Relaxed structures from a DFT study of these cases:
- an O vacancy with 2 N in place of 2 O beside it near the interface of amorphous HfO2 on amorphous In2O3
- an O vacancy near the interface of amorphous HfO2 on amorphous In2O3

They can include metastable forms and reference structures, such as a clean host or a free molecule. Learned potentials proposed many of the starting structures, and made any amorphous part.

A periodic cell (Hf40In52N2O155, charge +5, net moment 3 μB), relaxed in r2SCAN:
249
Lattice="11 0 0 0 11 0 0 0 26.2338" pbc="T T T"
O 10.984 9.524 0.018
Hf 5.424 5.675 0.12
O 9.491 7.235 0.166
O 3.658 6.652 0.288
O 5.866 9.69 0.296
In 9.782 0.229 0.627
O 1.037 0.909 0.567
O 10.785 4.638 0.56
O 7.697 0.962 0.777
In 1.623 5.739 0.845
O 2.576 3.778 0.878
O 2.803 9.862 1.149
In 0.672 2.907 1.334
In 5.668 0.509 1.413
O 6.247 7.353 1.385
In 4.246 8.402 1.377
O 8.615 9.382 1.498
O 3.737 1.441 1.557
O 9.868 1.978 1.908
O 5.361 4.801 1.92
In 10.67 8.411 1.868
In 7.93 2.91 2.025
O 1.523 7.448 2.122
In 2.096 0.262 2.508
O 6.064 2.187 2.652
In 4.162 3.198 2.674
O 1.005 4.907 2.888
O 8.111 4.779 3.072
O 0.133 10.277 3.054
In 7.458 9.357 3.198
O 5.571 10.298 3.219
O 1.306 2.064 3.26
In 6.213 6.123 3.312
O 4.255 7.532 3.362
In 10.076 5.399 3.526
O 9.996 7.502 3.662
In 2.323 6.541 3.812
In 10.247 1.506 3.961
O 8.217 2.069 4.082
O 3.466 4.596 4.141
O 7.105 7.694 4.281
O 2.628 10.623 4.514
In 6.298 1.028 4.577
O 4.278 2.057 4.623
In 1.575 3.662 4.628
O 10.404 3.549 4.795
In 4.212 9.118 4.816
O 7.898 10.494 4.877
In 0.731 9.618 5
In 8.052 3.828 5.232
O 6.256 5.154 5.288
O 2.217 8.122 5.272
O 1.281 5.645 5.55
In 8.835 7.623 5.484
O 9.145 5.596 5.637
O 10.713 0.522 5.721
In 4.731 3.754 5.799
In 3.181 0.916 6.143
O 5.078 10.745 6.127
O 6.636 2.53 6.188
O 1.814 2.608 6.438
O 10.299 8.887 6.421
O 4.574 7.962 6.598
In 8.986 10.589 6.628
In 10.731 4.866 6.81
In 2.595 6.76 6.942
In 5.935 6.369 7.104
O 7.511 7.922 7.092
O 4.101 5.228 7.205
O 4.198 2.352 7.472
In 0.336 1.617 7.585
O 9.829 3.143 7.669
O 1.888 10.912 7.676
In 5.698 9.415 7.79
In 6.036 1.461 7.884
O 7.412 10.825 8.027
O 1.457 5.015 8.12
O 10.137 0.087 8.408
In 2.9 3.627 8.482
O 9.813 5.972 8.47
O 1.607 7.707 8.504
O 7.181 5.197 8.553
In 0.45 9.392 8.562
In 8.195 7.228 8.965
O 5.87 7.731 9.044
O 4.731 10.953 9.031
O 1.537 2.134 9.415
In 9.005 3.979 9.403
In 0.595 6.181 9.573
O 9.648 8.751 9.599
In 2.72 0.323 9.663
O 6.52 2.329 9.695
In 8.681 10.867 9.954
O 4.008 4.318 10.063
In 6.038 4.369 10.096
O 1.442 9.9 10.549
O 9.428 1.865 10.628
O 10.655 4.566 10.603
O 6.823 10.062 10.817
In 5.606 0.816 10.894
O 7.921 7.261 11.091
In 5.807 7.994 11.053
In 0.417 2.668 11.161
O 7.873 4.232 11.264
O 3.632 1.052 11.438
O 0.62 7.049 11.473
O 5.721 5.855 11.647
In 9.744 8.161 11.664
In 3.685 5.253 11.923
O 1.921 4.154 11.987
O 3.699 7.421 11.951
O 9.21 10.202 11.991
In 1.997 8.602 12.087
In 8.384 2.551 12.42
O 6.803 1.205 12.543
In 0.156 5.283 12.708
In 7.588 5.793 12.678
O 0.975 1.393 12.854
O 5.945 8.717 13.013
In 3.011 2.233 13.065
O 10.267 3.456 13.053
O 4.569 3.614 13.14
In 7.329 10.276 13.088
O 9.417 6.674 13.267
In 10.627 10.833 13.321
O 0.175 8.825 13.413
O 3.072 9.045 13.961
O 9.283 1.388 14.094
Hf 4.63 7.762 14.135
O 7.305 3.608 14.256
O 1.636 3.565 14.443
O 3.809 5.866 14.399
O 6.42 6.172 14.427
O 0.599 6.141 14.648
O 8.428 9.101 14.603
N 3.752 0.899 14.739
Hf 0.123 2.363 14.745
Hf 5.357 4.27 14.835
Hf 10.191 7.698 14.933
O 6.969 0.455 15.187
O 0.473 0.2 15.251
In 2.377 10.396 15.35
Hf 2.215 5.156 15.464
Hf 8.074 2.277 15.625
O 9.806 3.547 15.772
O 1.373 8.225 15.9
O 5.46 8.221 15.864
O 3.636 3.631 15.989
O 8.951 6.453 16.08
Hf 5.181 0.908 16.311
O 6.032 2.691 16.327
N 2.299 7.495 16.314
Hf 8.094 10.121 16.349
Hf 6.869 6.881 16.359
O 10.009 9.138 16.562
O 9.213 0.763 16.691
O 0.961 2.09 16.707
O 5.628 5.336 16.725
O 1.667 4.793 17.336
Hf 9.409 4.79 17.289
O 6.27 10.633 17.44
O 8.084 3.292 17.529
O 2.097 10.156 17.49
Hf 0.124 0.397 17.55
O 7.645 8.402 17.57
O 3.777 1.101 17.701
Hf 2.589 2.92 17.667
Hf 6.299 4.061 18.084
O 0.142 6.965 18.05
O 7.623 5.721 18.236
Hf 1.734 8.341 18.444
Hf 9.638 8.408 18.468
O 4.459 3.4 18.589
O 10.539 4.236 18.799
O 1.503 1.397 19.015
O 0.175 9.621 18.959
O 8.536 10.164 18.976
O 10.101 1.329 19.103
O 2.861 6.57 19.106
Hf 6.506 9.605 19.145
Hf 1.097 5.576 19.349
Hf 2.991 0.077 19.522
O 5.704 7.795 19.471
O 2.131 3.731 19.646
O 9.07 7.211 19.929
O 2.979 8.998 19.868
O 4.989 10.743 19.851
Hf 0.193 2.754 20.125
O 6.137 4.55 20.112
Hf 7.172 6.448 20.25
Hf 8.694 0.735 20.401
O 7.045 1.881 20.474
Hf 4.119 3.543 20.52
O 0.782 7.42 20.506
Hf 3.971 7.191 20.727
O 3.601 1.589 20.858
O 7.123 10.297 21.047
O 9.447 2.582 21.244
O 0.273 4.884 21.151
O 1.775 10.719 21.345
O 8.39 5.25 21.402
Hf 5.597 0.721 21.597
O 3.521 5.149 21.558
O 5.66 6.682 21.686
Hf 7.452 3.522 21.813
Hf 9.941 6.625 21.834
Hf 1.252 8.869 21.899
O 0.953 2.419 22.001
O 7.87 7.793 21.987
O 5.369 2.854 22.121
O 9.382 0.159 22.19
O 3.013 7.856 22.343
O 10.236 8.619 22.501
O 4.225 10.835 22.742
Hf 2.431 1.073 22.839
Hf 8.152 9.633 22.902
Hf 1.229 4.461 23.002
O 0.576 6.494 23.141
Hf 10.192 1.831 23.301
O 6.553 4.72 23.255
O 6.753 0.234 23.424
O 8.173 2.637 23.421
Hf 6.819 6.723 23.442
O 2.97 2.978 23.462
Hf 4.487 4.483 23.5
O 9.1 6.439 23.805
O 0.795 0.656 23.929
O 10.711 3.743 24.005
O 1.345 9.006 23.961
O 6.48 8.71 24.147
O 2.645 5.274 24.201
O 4.861 6.415 24.244
Hf 2.83 7.312 24.414
Hf 5.123 10.376 24.589
Hf 10.555 7.957 24.677
O 3.183 0.62 24.825
O 8.85 9.224 24.759
O 9.341 1.141 25.022
O 3.632 9.059 25.093
Hf 7.449 1.912 25.169
O 4.94 3.926 25.395
O 5.52 1.224 25.525
In 9.24 5.112 25.525
O 7.167 6.381 25.498
O 1.187 7.141 25.613
Hf 1.806 10.313 25.604
In 3.559 2.389 25.847
O 7.859 3.633 26.177
Hf 7.572 8.323 26.199

A periodic cell (Hf40In52N2O155, charge +6, net moment 2 μB), relaxed in r2SCAN:
249
Lattice="11 0 0 0 11 0 0 0 26.2338" pbc="T T T"
O 10.973 9.519 0.015
Hf 5.424 5.667 0.123
O 9.486 7.233 0.17
O 3.656 6.645 0.307
O 5.86 9.689 0.301
In 9.764 0.219 0.618
O 1.036 0.889 0.561
O 10.77 4.64 0.606
O 7.689 0.965 0.772
In 1.639 5.719 0.822
O 2.566 3.76 0.869
O 2.751 9.802 1.183
In 0.662 2.874 1.281
In 5.673 0.512 1.41
O 6.255 7.348 1.386
In 4.28 8.413 1.363
O 3.735 1.423 1.548
O 8.601 9.388 1.496
O 9.863 1.967 1.897
O 5.359 4.793 1.923
In 10.63 8.428 1.862
In 7.93 2.912 2.026
O 1.492 7.447 2.126
In 2.091 0.267 2.507
O 6.066 2.183 2.657
In 4.16 3.186 2.673
O 1.048 5.011 2.895
O 8.11 4.785 3.067
O 0.125 10.286 3.053
O 1.313 2.099 3.228
In 7.445 9.359 3.199
O 5.558 10.294 3.215
In 6.222 6.117 3.308
O 4.256 7.543 3.355
In 10.075 5.405 3.504
O 10.004 7.504 3.656
In 2.362 6.551 3.832
In 10.255 1.518 3.949
O 8.226 2.085 4.088
O 3.478 4.596 4.143
O 7.116 7.69 4.276
O 2.619 10.638 4.513
In 6.298 1.036 4.578
O 4.276 2.061 4.625
In 1.587 3.675 4.623
O 10.429 3.574 4.746
In 4.21 9.134 4.81
O 7.888 10.505 4.872
In 0.728 9.629 4.998
In 8.053 3.839 5.236
O 6.258 5.158 5.289
O 2.219 8.135 5.268
In 8.839 7.625 5.484
O 1.306 5.65 5.564
O 9.158 5.598 5.637
O 10.712 0.538 5.714
In 4.735 3.757 5.803
In 3.178 0.924 6.145
O 5.073 10.75 6.125
O 6.635 2.535 6.189
O 1.811 2.621 6.436
O 10.294 8.899 6.415
O 4.573 7.963 6.589
In 8.983 10.604 6.619
In 10.746 4.881 6.811
In 2.61 6.773 6.951
In 5.939 6.373 7.101
O 7.511 7.922 7.089
O 4.109 5.228 7.222
O 4.194 2.357 7.476
In 0.335 1.626 7.583
O 9.832 3.158 7.653
O 1.883 10.924 7.674
In 5.697 9.418 7.783
In 6.034 1.464 7.883
O 7.41 10.831 8.023
O 1.463 5.03 8.13
O 10.133 0.099 8.402
In 2.898 3.633 8.484
O 9.808 5.971 8.484
O 1.605 7.724 8.498
O 7.174 5.197 8.558
In 0.443 9.404 8.557
In 8.187 7.234 8.966
O 5.867 7.735 9.041
O 4.73 10.953 9.026
O 1.538 2.139 9.43
In 9.009 3.99 9.396
In 0.597 6.202 9.569
O 9.64 8.76 9.594
In 2.719 0.32 9.659
O 6.505 2.337 9.697
In 8.679 10.866 9.947
O 3.975 4.302 10.106
In 6.022 4.37 10.094
O 1.434 9.905 10.549
O 9.415 1.869 10.622
O 10.691 4.554 10.593
O 6.827 10.059 10.816
In 5.612 0.807 10.885
In 5.8 8.004 11.05
O 7.915 7.269 11.091
In 0.398 2.64 11.17
O 7.881 4.243 11.258
O 3.639 1.02 11.441
O 0.603 7.059 11.469
O 5.72 5.852 11.642
In 9.733 8.178 11.66
O 3.702 7.427 11.943
O 1.891 4.207 12.045
In 3.701 5.263 11.963
O 9.21 10.215 11.992
In 1.996 8.604 12.082
In 8.37 2.553 12.416
O 6.795 1.204 12.545
In 0.088 5.312 12.705
In 7.578 5.802 12.676
O 0.994 1.384 12.85
O 10.273 3.45 13.036
O 5.948 8.716 13.014
In 3.062 2.142 13.1
O 4.553 3.595 13.147
In 7.329 10.278 13.094
O 9.403 6.684 13.266
In 10.633 10.826 13.323
O 0.174 8.819 13.416
O 3.069 9.037 13.958
O 9.3 1.396 14.089
Hf 4.635 7.767 14.14
O 7.306 3.604 14.248
O 1.672 3.552 14.37
O 3.806 5.864 14.381
O 6.413 6.169 14.427
O 0.587 6.124 14.649
O 8.435 9.105 14.606
Hf 0.13 2.358 14.735
N 3.77 0.849 14.761
Hf 5.364 4.264 14.837
Hf 10.187 7.705 14.942
O 0.481 0.199 15.247
O 6.984 0.459 15.192
Hf 2.214 5.152 15.449
In 2.373 10.367 15.364
Hf 8.082 2.277 15.624
O 9.82 3.551 15.76
O 1.372 8.211 15.905
O 5.458 8.219 15.869
O 3.624 3.622 15.973
O 8.948 6.452 16.075
Hf 5.192 0.904 16.329
O 6.035 2.693 16.323
N 2.299 7.477 16.309
Hf 6.869 6.879 16.364
Hf 8.103 10.124 16.357
O 10.014 9.136 16.565
O 9.225 0.768 16.688
O 0.976 2.098 16.682
O 5.626 5.329 16.72
O 1.668 4.793 17.32
Hf 9.419 4.792 17.283
O 6.281 10.632 17.446
O 8.093 3.296 17.517
O 2.102 10.15 17.495
Hf 0.131 0.404 17.553
O 7.648 8.399 17.572
O 3.781 1.103 17.707
Hf 2.592 2.923 17.67
Hf 6.305 4.061 18.084
O 0.14 6.962 18.052
O 7.623 5.721 18.232
Hf 1.734 8.337 18.448
Hf 9.64 8.409 18.475
O 4.46 3.408 18.582
O 10.543 4.232 18.797
O 1.505 1.402 19.001
O 0.178 9.623 18.959
O 8.538 10.166 18.972
O 10.106 1.33 19.103
O 2.86 6.567 19.109
Hf 6.508 9.601 19.15
Hf 1.095 5.574 19.351
Hf 2.991 0.077 19.526
O 5.702 7.791 19.474
O 2.133 3.732 19.643
O 9.069 7.21 19.933
O 2.975 8.995 19.875
O 4.988 10.739 19.851
Hf 0.194 2.756 20.13
O 6.139 4.547 20.111
Hf 7.171 6.446 20.251
Hf 8.696 0.734 20.401
O 7.046 1.879 20.475
Hf 4.122 3.543 20.517
O 0.78 7.418 20.507
Hf 3.97 7.189 20.729
O 3.6 1.591 20.857
O 7.125 10.296 21.046
O 9.451 2.579 21.247
O 0.273 4.882 21.154
O 1.771 10.723 21.343
O 8.388 5.249 21.407
Hf 5.597 0.72 21.596
O 3.516 5.138 21.569
O 5.657 6.674 21.688
Hf 7.451 3.52 21.813
Hf 9.941 6.622 21.836
Hf 1.252 8.869 21.897
O 0.958 2.424 22.008
O 7.867 7.791 21.991
O 5.367 2.851 22.121
O 9.382 0.157 22.192
O 3.012 7.853 22.346
O 10.238 8.614 22.503
O 4.222 10.831 22.741
Hf 2.428 1.068 22.845
Hf 8.152 9.631 22.901
Hf 1.229 4.459 23.01
O 0.578 6.489 23.148
Hf 10.192 1.829 23.302
O 6.55 4.714 23.259
O 6.75 0.228 23.422
O 8.175 2.636 23.419
Hf 6.817 6.717 23.442
O 2.974 2.965 23.492
Hf 4.487 4.478 23.503
O 9.102 6.436 23.81
O 0.792 0.649 23.931
O 10.716 3.74 24.026
O 1.346 8.999 23.962
O 2.641 5.268 24.218
O 4.857 6.411 24.249
O 6.48 8.704 24.157
Hf 2.831 7.307 24.412
Hf 5.119 10.374 24.584
Hf 10.552 7.952 24.674
O 3.18 0.597 24.833
O 8.851 9.222 24.758
O 9.336 1.143 25.021
O 3.632 9.048 25.113
Hf 7.444 1.919 25.166
O 4.945 3.921 25.4
O 5.517 1.22 25.517
In 9.242 5.109 25.531
O 7.164 6.375 25.498
O 1.188 7.142 25.623
Hf 1.802 10.293 25.605
In 3.562 2.381 25.832
O 7.86 3.634 26.18
Hf 7.568 8.317 26.19

A periodic cell (Hf40In52N2O155, charge +5, net moment 1 μB), relaxed in r2SCAN:
249
Lattice="11 0 0 0 11 0 0 0 26.2338" pbc="T T T"
O 10.984 9.524 0.018
Hf 5.424 5.675 0.12
O 9.491 7.235 0.166
O 3.658 6.652 0.288
O 5.866 9.69 0.296
In 9.782 0.229 0.627
O 1.037 0.909 0.567
O 10.785 4.638 0.56
O 7.697 0.962 0.777
In 1.623 5.739 0.845
O 2.576 3.778 0.878
O 2.803 9.862 1.149
In 0.672 2.907 1.334
In 5.668 0.509 1.413
O 6.247 7.353 1.385
In 4.246 8.402 1.377
O 8.615 9.382 1.498
O 3.737 1.441 1.557
O 9.868 1.978 1.908
O 5.361 4.801 1.92
In 10.67 8.411 1.868
In 7.93 2.91 2.025
O 1.523 7.448 2.122
In 2.096 0.262 2.508
O 6.064 2.187 2.652
In 4.162 3.198 2.674
O 1.005 4.907 2.888
O 8.111 4.779 3.072
O 0.133 10.277 3.054
In 7.458 9.357 3.198
O 5.571 10.298 3.219
O 1.306 2.064 3.26
In 6.213 6.123 3.312
O 4.255 7.532 3.362
In 10.076 5.399 3.526
O 9.996 7.502 3.662
In 2.323 6.541 3.812
In 10.247 1.506 3.961
O 8.217 2.069 4.082
O 3.466 4.596 4.141
O 7.105 7.694 4.281
O 2.628 10.623 4.514
In 6.298 1.028 4.577
O 4.278 2.057 4.623
In 1.575 3.662 4.628
O 10.404 3.549 4.795
In 4.212 9.118 4.816
O 7.898 10.494 4.877
In 0.731 9.618 5
In 8.052 3.828 5.232
O 6.256 5.154 5.288
O 2.217 8.122 5.272
O 1.281 5.645 5.55
In 8.835 7.623 5.484
O 9.145 5.596 5.637
O 10.713 0.522 5.721
In 4.731 3.754 5.799
In 3.181 0.916 6.143
O 5.078 10.745 6.127
O 6.636 2.53 6.188
O 1.814 2.608 6.438
O 10.299 8.887 6.421
O 4.574 7.962 6.598
In 8.986 10.589 6.628
In 10.731 4.866 6.81
In 2.595 6.76 6.942
In 5.935 6.369 7.104
O 7.511 7.922 7.092
O 4.101 5.228 7.205
O 4.198 2.352 7.472
In 0.336 1.617 7.585
O 9.829 3.143 7.669
O 1.888 10.912 7.676
In 5.698 9.415 7.79
In 6.036 1.461 7.884
O 7.412 10.825 8.027
O 1.457 5.015 8.12
O 10.137 0.087 8.408
In 2.9 3.627 8.482
O 9.813 5.972 8.47
O 1.607 7.707 8.504
O 7.181 5.197 8.553
In 0.45 9.392 8.562
In 8.195 7.228 8.965
O 5.87 7.731 9.044
O 4.731 10.953 9.031
O 1.537 2.134 9.415
In 9.005 3.979 9.403
In 0.595 6.181 9.573
O 9.648 8.751 9.599
In 2.72 0.323 9.663
O 6.52 2.329 9.695
In 8.681 10.867 9.954
O 4.008 4.318 10.063
In 6.038 4.369 10.096
O 1.442 9.9 10.549
O 9.428 1.865 10.628
O 10.655 4.566 10.603
O 6.823 10.062 10.817
In 5.606 0.816 10.894
O 7.921 7.261 11.091
In 5.807 7.994 11.053
In 0.417 2.668 11.161
O 7.873 4.232 11.264
O 3.632 1.052 11.438
O 0.62 7.049 11.473
O 5.721 5.855 11.647
In 9.744 8.161 11.664
In 3.685 5.253 11.923
O 1.921 4.154 11.987
O 3.699 7.421 11.951
O 9.21 10.202 11.991
In 1.997 8.602 12.087
In 8.384 2.551 12.42
O 6.803 1.205 12.543
In 0.156 5.283 12.708
In 7.588 5.793 12.678
O 0.975 1.393 12.854
O 5.945 8.717 13.013
In 3.011 2.233 13.065
O 10.267 3.456 13.053
O 4.569 3.614 13.14
In 7.329 10.276 13.088
O 9.417 6.674 13.267
In 10.627 10.833 13.321
O 0.175 8.825 13.413
O 3.072 9.045 13.961
O 9.283 1.388 14.094
Hf 4.63 7.762 14.135
O 7.305 3.608 14.256
O 1.636 3.565 14.443
O 3.809 5.866 14.399
O 6.42 6.172 14.427
O 0.599 6.141 14.648
O 8.428 9.101 14.603
N 3.752 0.899 14.739
Hf 0.123 2.363 14.745
Hf 5.357 4.27 14.835
Hf 10.191 7.698 14.933
O 6.969 0.455 15.187
O 0.473 0.2 15.251
In 2.377 10.396 15.35
Hf 2.215 5.156 15.464
Hf 8.074 2.277 15.625
O 9.806 3.547 15.772
O 1.373 8.225 15.9
O 5.46 8.221 15.864
O 3.636 3.631 15.989
O 8.951 6.453 16.08
Hf 5.181 0.908 16.311
O 6.032 2.691 16.327
N 2.299 7.495 16.314
Hf 8.094 10.121 16.349
Hf 6.869 6.881 16.359
O 10.009 9.138 16.562
O 9.213 0.763 16.691
O 0.961 2.09 16.707
O 5.628 5.336 16.725
O 1.667 4.793 17.336
Hf 9.409 4.79 17.289
O 6.27 10.633 17.44
O 8.084 3.292 17.529
O 2.097 10.156 17.49
Hf 0.124 0.397 17.55
O 7.645 8.402 17.57
O 3.777 1.101 17.701
Hf 2.589 2.92 17.667
Hf 6.299 4.061 18.084
O 0.142 6.965 18.05
O 7.623 5.721 18.236
Hf 1.734 8.341 18.444
Hf 9.638 8.408 18.468
O 4.459 3.4 18.589
O 10.539 4.236 18.799
O 1.503 1.397 19.015
O 0.175 9.621 18.959
O 8.536 10.164 18.976
O 10.101 1.329 19.103
O 2.861 6.57 19.106
Hf 6.506 9.605 19.145
Hf 1.097 5.576 19.349
Hf 2.991 0.077 19.522
O 5.704 7.795 19.471
O 2.131 3.731 19.646
O 9.07 7.211 19.929
O 2.979 8.998 19.868
O 4.989 10.743 19.851
Hf 0.193 2.754 20.125
O 6.137 4.55 20.112
Hf 7.172 6.448 20.25
Hf 8.694 0.735 20.401
O 7.045 1.881 20.474
Hf 4.119 3.543 20.52
O 0.782 7.42 20.506
Hf 3.971 7.191 20.727
O 3.601 1.589 20.858
O 7.123 10.297 21.047
O 9.447 2.582 21.244
O 0.273 4.884 21.151
O 1.775 10.719 21.345
O 8.39 5.25 21.402
Hf 5.597 0.721 21.597
O 3.521 5.149 21.558
O 5.66 6.682 21.686
Hf 7.452 3.522 21.813
Hf 9.941 6.625 21.834
Hf 1.252 8.869 21.899
O 0.953 2.419 22.001
O 7.87 7.793 21.987
O 5.369 2.854 22.121
O 9.382 0.159 22.19
O 3.013 7.856 22.343
O 10.236 8.619 22.501
O 4.225 10.835 22.742
Hf 2.431 1.073 22.839
Hf 8.152 9.633 22.902
Hf 1.229 4.461 23.002
O 0.576 6.494 23.141
Hf 10.192 1.831 23.301
O 6.553 4.72 23.255
O 6.753 0.234 23.424
O 8.173 2.637 23.421
Hf 6.819 6.723 23.442
O 2.97 2.978 23.462
Hf 4.487 4.483 23.5
O 9.1 6.439 23.805
O 0.795 0.656 23.929
O 10.711 3.743 24.005
O 1.345 9.006 23.961
O 6.48 8.71 24.147
O 2.645 5.274 24.201
O 4.861 6.415 24.244
Hf 2.83 7.312 24.414
Hf 5.123 10.376 24.589
Hf 10.555 7.957 24.677
O 3.183 0.62 24.825
O 8.85 9.224 24.759
O 9.341 1.141 25.022
O 3.632 9.059 25.093
Hf 7.449 1.912 25.169
O 4.94 3.926 25.395
O 5.52 1.224 25.525
In 9.24 5.112 25.525
O 7.167 6.381 25.498
O 1.187 7.141 25.613
Hf 1.806 10.313 25.604
In 3.559 2.389 25.847
O 7.859 3.633 26.177
Hf 7.572 8.323 26.199

A periodic cell (Hf40In52N2O155, charge +6), relaxed in r2SCAN:
249
Lattice="11 0 0 0 11 0 0 0 26.2338" pbc="T T T"
Hf 5.402 5.706 0.138
O 10.977 9.547 0.051
O 9.47 7.266 0.204
O 3.642 6.693 0.312
O 5.854 9.72 0.301
In 9.758 0.245 0.604
O 1.033 0.93 0.572
O 10.742 4.654 0.595
O 7.688 0.981 0.75
O 2.553 3.799 0.875
In 1.594 5.747 0.859
O 2.794 9.866 1.173
In 0.66 2.919 1.342
In 5.662 0.533 1.41
O 6.24 7.392 1.427
In 4.256 8.431 1.417
O 8.598 9.411 1.522
O 3.725 1.459 1.556
O 9.86 1.975 1.903
O 5.342 4.813 1.927
In 10.646 8.433 1.903
In 7.927 2.908 2.018
O 1.484 7.446 2.142
In 2.098 0.267 2.528
O 6.062 2.193 2.661
In 4.161 3.201 2.683
O 1.003 4.883 2.889
O 8.102 4.766 3.084
O 0.131 10.277 3.084
In 7.425 9.322 3.206
O 5.549 10.283 3.2
O 1.29 2.053 3.263
In 6.19 6.115 3.329
O 4.243 7.507 3.372
In 10.074 5.378 3.521
O 9.956 7.475 3.664
In 2.31 6.522 3.804
In 10.238 1.471 3.948
O 8.213 2.042 4.077
O 3.463 4.578 4.164
O 7.069 7.679 4.318
O 2.637 10.594 4.509
In 6.293 1.003 4.569
O 4.275 2.028 4.629
In 1.577 3.635 4.63
O 10.399 3.526 4.799
In 4.21 9.084 4.825
O 7.88 10.47 4.877
In 0.748 9.598 5.021
In 8.026 3.806 5.209
O 6.232 5.114 5.285
O 2.224 8.094 5.27
O 1.254 5.622 5.527
In 8.824 7.589 5.486
O 10.704 0.487 5.71
O 9.124 5.56 5.672
In 4.716 3.712 5.822
In 3.192 0.872 6.138
O 5.087 10.7 6.122
O 6.625 2.499 6.188
O 1.822 2.555 6.429
O 10.297 8.849 6.422
O 4.58 7.899 6.595
In 8.986 10.556 6.611
In 10.717 4.769 6.776
In 2.617 6.693 6.899
In 5.938 6.309 7.101
O 7.516 7.863 7.103
O 4.109 5.162 7.263
O 4.187 2.303 7.502
In 0.359 1.529 7.553
O 1.885 10.817 7.617
O 9.851 3.047 7.665
In 5.729 9.34 7.766
In 6.034 1.415 7.868
O 1.471 4.928 8.038
O 7.41 10.789 8.013
O 10.148 0.024 8.401
O 1.595 7.642 8.424
In 2.878 3.544 8.527
In 0.403 9.299 8.534
O 7.126 5.129 8.556
O 9.777 5.805 8.562
In 8.158 7.115 8.983
O 4.745 10.867 8.992
O 5.903 7.668 9.055
O 1.558 1.975 9.423
In 9.078 3.862 9.41
In 0.633 6.107 9.471
O 9.55 8.693 9.548
In 2.729 0.145 9.611
O 6.449 2.308 9.7
In 8.649 10.738 9.9
In 5.992 4.322 10.104
O 3.875 4.239 10.216
O 9.325 1.762 10.543
O 0.025 4.279 10.512
O 1.437 9.751 10.493
In 5.598 0.73 10.842
O 6.811 9.998 10.813
In 0.324 2.22 11.125
O 7.911 7.165 11.15
In 5.816 7.964 11.061
O 7.998 4.21 11.227
O 0.426 7.045 11.278
O 3.627 0.938 11.377
In 9.675 8.136 11.649
O 5.752 5.726 11.69
O 3.804 7.464 11.816
In 3.714 5.286 12.01
In 1.959 8.409 12.042
O 9.195 10.156 11.968
In 8.347 2.463 12.368
In 10.909 5.189 12.425
O 6.723 1.183 12.531
In 7.597 5.702 12.736
O 0.937 1.041 12.801
O 10.358 3.254 12.879
O 1.856 5.611 12.963
O 6.044 8.667 13.038
In 7.324 10.288 13.105
In 3.255 1.769 13.22
O 4.409 3.547 13.243
O 9.492 6.501 13.341
O 0.143 8.607 13.428
In 10.509 10.586 13.485
O 3.013 8.883 13.907
O 9.262 1.289 14.026
O 1.779 3.199 14.065
O 7.331 3.622 14.127
Hf 4.678 7.78 14.129
O 3.977 5.865 14.353
O 6.491 6.17 14.482
Hf 0.207 2.16 14.599
O 8.553 9.171 14.586
N 3.857 0.635 14.849
Hf 5.414 4.303 14.819
Hf 2.169 5.01 14.868
Hf 10.219 7.6 15.036
O 7.011 0.446 15.19
O 0.5 0.115 15.305
In 2.422 10.254 15.354
O 9.868 3.386 15.494
O 0.27 5.671 15.495
Hf 8.095 2.285 15.562
O 1.464 7.945 15.651
O 5.378 8.203 15.911
O 3.346 3.824 16.064
O 8.843 6.475 16.133
O 6.017 2.714 16.236
Hf 5.2 0.871 16.266
Hf 8.114 10.136 16.371
O 2.634 6.402 16.549
Hf 6.793 6.879 16.462
O 0.991 2.176 16.637
N 2.107 7.502 16.646
O 10.027 9.038 16.576
O 9.235 0.778 16.675
O 5.577 5.268 16.682
Hf 9.825 4.819 16.839
O 8.188 3.581 17.269
O 6.274 10.608 17.436
Hf 0.164 0.46 17.548
O 2.026 10.153 17.491
O 7.635 8.439 17.597
Hf 2.71 2.781 17.652
O 3.794 1.094 17.776
Hf 6.388 4.113 18.069
O 0.176 7.03 18.133
O 7.304 5.923 18.32
O 10.792 4.333 18.535
Hf 9.594 8.449 18.509
O 4.541 3.404 18.552
Hf 1.676 8.48 18.62
O 1.507 1.43 19.01
O 0.093 9.729 19.004
O 8.527 10.23 18.958
O 10.095 1.444 19.05
O 2.798 6.65 19.221
Hf 6.505 9.668 19.177
O 2.16 3.877 19.426
Hf 1.042 5.714 19.508
Hf 3.031 0.151 19.605
O 5.66 7.906 19.591
O 3.031 9.087 19.941
O 5.023 10.841 19.887
O 9.04 7.243 19.956
Hf 0.208 2.841 20.057
O 6.144 4.548 20.151
Hf 7.116 6.491 20.279
Hf 8.725 0.797 20.393
O 7.077 1.938 20.476
Hf 4.166 3.622 20.48
O 0.721 7.555 20.592
Hf 3.955 7.272 20.792
O 3.589 1.691 20.865
O 0.205 4.926 21.144
O 7.157 10.367 21.07
O 9.484 2.652 21.208
O 8.368 5.315 21.441
O 1.772 10.78 21.376
Hf 5.64 0.794 21.63
O 3.45 5.156 21.554
O 5.614 6.666 21.741
Hf 7.451 3.584 21.826
O 1.006 2.514 21.932
Hf 9.87 6.715 21.896
O 7.849 7.852 22.026
Hf 1.218 8.964 22.009
O 5.368 2.908 22.127
O 9.402 0.216 22.18
O 2.974 7.913 22.398
O 10.197 8.695 22.587
O 4.235 10.909 22.737
Hf 2.443 1.151 22.852
Hf 8.159 9.695 22.933
Hf 1.229 4.517 23.009
O 0.53 6.527 23.144
Hf 10.204 1.887 23.288
O 6.557 4.752 23.301
O 6.764 0.298 23.448
O 8.188 2.67 23.405
O 2.969 3.022 23.533
Hf 4.483 4.532 23.506
Hf 6.803 6.766 23.477
O 0.796 0.716 23.9
O 9.064 6.494 23.853
O 10.735 3.772 24.007
O 1.321 9.043 24.037
O 2.638 5.33 24.197
O 6.466 8.762 24.152
O 4.851 6.457 24.279
Hf 2.826 7.351 24.472
Hf 5.109 10.419 24.596
Hf 10.528 7.999 24.741
O 3.174 0.647 24.833
O 8.826 9.286 24.813
O 9.347 1.183 25.003
O 3.631 9.107 25.107
Hf 7.444 1.943 25.151
O 4.922 3.974 25.402
O 5.509 1.265 25.527
O 7.143 6.427 25.533
In 9.198 5.162 25.576
O 1.162 7.143 25.632
Hf 1.811 10.356 25.647
In 3.549 2.43 25.842
O 7.836 3.658 26.18
Hf 7.546 8.372 26.225
